First-principles data

rutile TiO2 [P42/mnm], Tc on Ti's site, net spin 2 μB at charge +1 and 3 μB at charge 0 by DD-r2SCAN (remark: depends on the cell's size; such barriers missed their lab check, and real ones can be far lower) → Marcus activation energy for electron capture by the defect in charge state +1 0.37 eV